DFT results

Compound & Symmetry & Case & Functional & r$_{min}$(Gd–P), charge state q = 0 [angstrom] & Gd dopant offset from the lattice site at q = 0 [angstrom] \\
\hline
InAl$_{3}$P$_{4}$ & P$\bar{4}$3m & gadolinium on the indium site, atomically ordered alloy & DD-RSH-CAM & 2.65 & 0.02 \\